First-principles data

4H-SiC, In replacing C (InC), substitutional site 2b, coordination number 4 with Si ligands, mean bond length at the site 1.88 Å by HSE06 hybrid DFT (remark: the host's gap may be too narrow; not checked against measurements) => acceptor ionization energy (0/−) 2.05 eV, E_CBM - E(0/−) 1.09 eV
2H-MoS2 in P63/mmc, Ce on Mo's site by HSE06 hybrid DFT (remark: not converged with the cell's size; less sure for a partly filled d or f shell; a lower state may be missing; not checked against measurements) => acceptor ionization energy (0/−) 0.20 eV, E_CBM - E(0/−) 1.25 eV
β-Ga2O3 in C2/m, Te on O's site, on the O site with 3 Ga neighbours at a mean 1.91 Å, net spin 1 μB at charge +5 and 0 μB at charge +4 by HSE06 hybrid DFT (remark: it has rearranged away from the named sites; one charge is never the lowest (negative U); the same atoms are lower as another defect; an unsure charge correction) => E(5+/4+) - E_VBM 1.08 eV, E_CBM - E(5+/4+) 3.13 eV
sapphire (Al2O3), Ru interstitial (Ru_{i}), spin state with total moment 1 μB for defect charge +1 and 2 μB for defect charge 0 by HISS (remark: the spin is unsure; this method missed its lab check) => E(+/0) - E_VBM 7.00 eV, donor ionization energy (+/0) 2.44 eV
alpha-quartz SiO2 in P3221, trigonal, Hg replacing Si (HgSi), spin state with total moment 1 μB for defect charge +1 and 0 μB for defect charge 0 by HISS (remark: it has rearranged away from the named sites; the same atoms are lower as another defect; this method missed its lab check) => E(+/0) - E_VBM 1.26 eV, donor ionization energy (+/0) 7.71 eV
h-BN in P63/mmc, Ce on B's site by r2SCAN+rVV10 with HSE06 band edges (remark: less sure for a partly filled d or f shell; the host's gap may be too narrow; not checked against measurements) => E(+/0) - E_VBM 2.54 eV, donor ionization energy (+/0) 2.97 eV, acceptor ionization energy (0/−) 4.63 eV, E_CBM - E(0/−) 0.89 eV
N adatom adsorbed above the outer S atomic plane of free-standing monolayer Janus 2H-MoSSe by r2SCAN+rVV10 + spin-orbit coupling (remark: the same atoms are lower as another defect; such values missed their lab check) => E(+/0) - E_VBM 0.45 eV, donor ionization energy (+/0) 1.15 eV, vacuum-referenced (+1/0) charge transition level -5.37 eV, acceptor ionization energy (0/−) 1.28 eV, E_CBM - E(0/−) 0.32 eV, vacuum-referenced (0/-1) charge transition level -4.54 eV
rhombohedral GeTe, Ir replacing Ge (IrGe) by r2SCAN+rVV10 with HSE06 band edges (remark: spin-orbit coupling matters here, and is left out; less sure for a partly filled d or f shell; this method missed its lab check) => E(+/3−) - E_VBM 0.32 eV, E_CBM - E(+/3−) 0.40 eV
diamond cubic Si in Fd-3m, As on Si's site next to As on Si's site, in its lowest form at each charge by HSE06 hybrid DFT (remark: the pair may not be bound) => E(2+/+) - E_VBM 0.54 eV, pressure coefficient of the (+2/+1) transition level relative to the valence band maximum 4 meV/GPa, d[E_C − ε(+2/+1)]/dP -21 meV/GPa
zinc-blende InP in F-43m, cubic, Ti replacing In (TiIn), most stable geometry for each charge state by HSE06 hybrid DFT => E(+/0) - E_VBM 0.59 eV, pressure coefficient of the (+1/0) transition level relative to the valence band maximum 7 meV/GPa, d[E_C − ε(+1/0)]/dP 81 meV/GPa [measured: InP (F-43m): defect level below the conduction band = 0.63 eV (for Ti, donor, Ti4+/Ti3+, DLTS)]
substitutional C on the Se site in a freestanding puckered SnSe monolayer by r2SCAN+rVV10 + spin-orbit coupling (remark: depends on the cell's size; one charge is never the lowest in HSE06 (negative U); an unsure charge correction; such values missed their lab check) => E(2+/+) - E_VBM -0.19 eV, E_CBM - E(2+/+) 1.49 eV, vacuum-referenced (+2/+1) charge transition level -4.84 eV
HfZrO4 in P-1, interstitial Na, an ordered alloy by r2SCAN with HSE06 band edges + a polaron self-interaction correction (remark: a lower state may be missing; the host's gap may be too narrow) => E(+/0) - E_VBM 4.90 eV, donor ionization energy (+/0) 0.48 eV
InGaZnO4 in P2/m, monoclinic, F interstitial (F_{i}), ordered cation distribution, stable (not metastable) configuration for each charge state by r2SCAN meta-GGA (remark: the same atoms are lower as another defect; one charge would lose its carrier to a band; not checked against measurements) => E(+/0) - E_VBM -0.12 eV, pressure coefficient of the (+1/0) transition level relative to the valence band maximum -3 meV/GPa, d[E_C − ε(+1/0)]/dP 22 meV/GPa
β-Si3N4 in P63/m, Au on Si's site, in its lowest form at each charge by r2SCAN meta-GGA (remark: not checked against measurements) => E(2−/3−) - E_VBM 2.72 eV, pressure coefficient of the (-2/-3) transition level relative to the valence band maximum -6 meV/GPa, d[E_C − ε(-2/-3)]/dP 21 meV/GPa
substitutional P on the Se sublattice next to an adjacent V_Se in the same Se sublayer of unsupported monolayer 2H-WSe2 by HSE06 hybrid DFT (remark: depends on the cell's size; such values missed their lab check) => E(+/0) - E_VBM -0.27 eV, donor ionization energy (+/0) 2.34 eV, vacuum-referenced (+1/0) charge transition level -5.74 eV
HfO2 in Pca21, orthorhombic, Ti-O pair (Ti_{Hf}–O_{i}), most stable geometry for each charge state by HSE06 hybrid DFT (remark: not checked against measurements) => E(0/2−) - E_VBM 2.44 eV, pressure coefficient of the (0/-2) transition level relative to the valence band maximum 5 meV/GPa, d[E_C − ε(0/-2)]/dP 4 meV/GPa
substitutional defect C_Cl in an unsupported BiOCl sheet one monolayer thick by r2SCAN+rVV10 + spin-orbit coupling (remark: one charge is never the lowest in HSE06 (negative U); such values missed their lab check) => E(−/2−) - E_VBM 2.00 eV, E_CBM - E(−/2−) 0.85 eV, vacuum-referenced (-1/-2) charge transition level -5.74 eV
2H-AlN, Si-vacancy pair (SiAl–VAl), most stable geometry for each charge state by DD-r2SCAN (remark: not checked against measurements) => E(−/2−) - E_VBM 3.06 eV, pressure coefficient of the (-1/-2) transition level relative to the valence band maximum 5 meV/GPa, d[E_C − ε(-1/-2)]/dP 39 meV/GPa
Si on an outer site of N in free-standing monolayer WSi2N4 by HSE06 hybrid DFT (remark: a shallow level, mostly set by the cell's size; depends on the cell's size; such values missed their lab check) => acceptor ionization energy (0/−) 0.45 eV, E_CBM - E(0/−) 2.19 eV, vacuum-referenced (0/-1) charge transition level -5.04 eV
Se-substitutional P in freestanding ML 2H-MoSe2 by rev-vdW-DF2 (remark: such values missed their lab check) => E(+/0) - E_VBM -0.40 eV, donor ionization energy (+/0) 1.90 eV, vacuum-referenced (+1/0) charge transition level -5.94 eV, acceptor ionization energy (0/−) 0.47 eV, E_CBM - E(0/−) 1.02 eV, vacuum-referenced (0/-1) charge transition level -5.06 eV
Hf on W's site beside a vacancy of S in free-standing monolayer 2H-WS2 by rev-vdW-DF2 (remark: depends on the cell's size; such values missed their lab check) => E(+/0) - E_VBM -0.23 eV, donor ionization energy (+/0) 2.10 eV, vacuum-referenced (+1/0) charge transition level -6.16 eV
ceria (CeO2) in Fm-3m, cubic, Mo interstitial (Mo_{i}) by DD-RSH-CAM (remark: a lower state may be missing; less sure for a partly filled d or f shell; r2SCAN misplaces the host's 4f levels; a charge may not be stable; this method missed its lab check) => E(4+/3+) - E_VBM 2.27 eV, E_CBM - E(4+/3+) 2.87 eV, E(3+/2+) - E_VBM 2.39 eV, E_CBM - E(3+/2+) 2.75 eV
N substituting for Te beside an empty Te site in the other Te sublayer of an unsupported 2H-MoTe2 monolayer by HSE06 hybrid DFT (remark: the defect holds the carrier little better than the perfect sheet does; such values missed their lab check) => E(−/2−) - E_VBM 1.89 eV, E_CBM - E(−/2−) -0.32 eV, vacuum-referenced (-1/-2) charge transition level -3.32 eV
wurtzite GaN, Ag replacing Ga (AgGa) by r2SCAN with HSE06 band edges (remark: less sure for a partly filled d or f shell; may be too deep; the host's gap may be too narrow) => E(+/0) - E_VBM 0.85 eV, donor ionization energy (+/0) 2.37 eV